Computed values

* Ta2Pt2S6TeSe (Cm): r²SCAN atomic volume 21 Å³/atom
* triclinic C14H18Br2At2N2 (P-1, no. 2), ε_[100] = +0.75%, uniaxial: PET-MAD-S 1.6 (machine-learned potential) atomic volume 14 Å³/atom